Simulation summary

Within MACE-MPA-0 (machine-learned potential), BaSn2O3 (C2/c) is found to have a mean atomic volume of 22 A^3/atom. Within DFT (LDA), tetragonal As6 Hf4 Pb1 Sn1 (I-42m) is found to have a DOS near EF (about ±0.4 eV) of 0.382 states/eV per atom.